DFT results

Compound	Space group	Method	Density of states within about 0.2 eV of the Fermi level [states/eV per atom]	Shear modulus (Hill average) [GPa]	Young's modulus (Hill average) [GPa]	Poisson's ratio (Hill average)	Longitudinal speed of sound in a polycrystal [km/s]	Transverse speed of sound in a polycrystal [km/s]
LuWO$_{4}$	Cmmm, No. 65	DFT-PBEsol	0.469	75.83	202.1	0.333	5.668	2.839